| Formula | System | Theory | Remark | Surface energy [J/m²] |
|---|---|---|---|---|
| Pbcn Hf0.5Zr0.5O2 (101) | Δμ_H2O = -1.5 eV relative to a free H2O molecule at 0 K, lowest-energy termination found | r²SCAN+rVV10 | this method missed its lab check | 1.56 |